DFT results

Task: estimate the DD-PBE0 on HSE06 geometries result for Ru_i in Si (charge +1, spin 1/2, about D2d symmetry, nucleus: Si with 4 Si at 2.35 to 2.38 Å and 1 Ru at 2.77 Å, 2.77 Å from the atom with the most spin, mean of 2 alike) (remark: rough, as it's sensitive to the k-mesh; the isotropic part lacks core polarization).
Answer: ²⁹Si isotropic hyperfine coupling constant -2.80 MHz and anisotropic HF interaction constant b for ²⁹Si (defined by A∥ = a + 2b) -2.21 MHz

Q: What does HSE06 give for V_C-V_C in 4H-SiC (4H polytype, charge +1, spin 1/2, on the hexagonal site of C and the quasi-cubic site of C, about Cs symmetry, nucleus: Si with 2 C at 2.02 to 2.03 Å and 3 Si at 2.38 to 2.64 Å, 2.62 Å from the atom with the most spin) (remark: the isotropic part lacks core polarization)?
A: The ²⁹Si isotropic hyperfine coupling constant is 101 MHz and the anisotropic HF interaction constant b for ²⁹Si (defined by A∥ = a + 2b) is -8.59 MHz.

Q: What does r2SCAN on HSE06 geometries give for Ti_Si-V_N in beta-Si3N4 (charge 0, spin 1/2, on the N site with 3 Si at a mean 1.73 Å, about Cs symmetry, nucleus: Si with 3 N at 1.73 to 1.77 Å, 2.66 Å from the atom with the most spin) (remark: the isotropic part lacks core polarization)?
A: The ²⁹Si isotropic hyperfine coupling constant is -166 MHz and the anisotropic HF interaction constant b for ²⁹Si (defined by A∥ = a + 2b) is -14.0 MHz.

Q: What does DD-PBE0 on HSE06 geometries give for B_Si-Mg_Si in alpha-quartz SiO2 (No. 154) (charge 0, spin 1/2, about C1 symmetry, nucleus: Si with 4 O at 1.59 to 1.72 Å, 2.43 Å from the atom with the most spin) (remark: the isotropic part lacks core polarization)?
A: The ²⁹Si isotropic hyperfine coupling constant is 12.6 MHz and the anisotropic HF interaction constant b for ²⁹Si (defined by A∥ = a + 2b) is -0.62 MHz.